crystal	space group	system	method	remark	result
TiRu5CoAl5	No. 119	-	DFT-PBEsol	-	V/N 13 A^3/atom
SnCdGe2As4	P1	-	DFT-PBEsol	-	V/N 25 A^3/atom
Hg2CdTe3	P-3m1	on the lattice of Hg2ZnTe3	WC	-	density of electronic states g(E) within roughly 0.2 eV on either side of the Fermi level 0.476 states/eV per atom
TiAg6Al	No. 25	-	DFT-r2SCAN	-	density of electronic states g(E) within roughly 0.2 eV on either side of the Fermi level 0.401 states/eV per atom; spin polarization around the Fermi energy 23.54 %; largest atomic spin magnetic moment 0.757 Bohr magnetons
Ga2ScAlO6	No. 12	-	HSE06+BSE	-	RI at 589 nm (incl. excitons) 2.074
Au2Ag3	No. 10	-	DFT (LDA)	doubtful: the k-mesh, or the interpolation on it, may be too coarse	density of electronic states g(E) within roughly 0.2 eV on either side of the Fermi level 0.236 states/eV per atom
PbBi2Te2Se2	No. 10	under uniaxial strain of -3% in the [100] direction	rev-vdW-DF2	doubtful: the gap is so narrow that the bands may be inverted	average electron effective mass 0.13 m0
Sn2ZnO2Cl2	No. 12	-	r2SCAN+rVV10	-	direction-averaged hole mass mh (harmonic mean) 0.840 m0